Simulation summary

Q: What does DD-PBE0 on HSE06 geometries give for a F-for-O substitution complexed with a F-for-O substitution in baddeleyite (zirconia) (charge +1, spin 1/2, on the O site with 3 Zr at a mean 2.09 Å and the O site with 3 Zr at a mean 2.09 Å, about C1 symmetry, nucleus: Zr with 7 O at 2.07 to 2.27 Å, 3.28 Å from the atom with the most spin) (remark: not checked against measurements)?
A: The quadrupolar coupling constant of ⁹¹Zr is -16.9 MHz.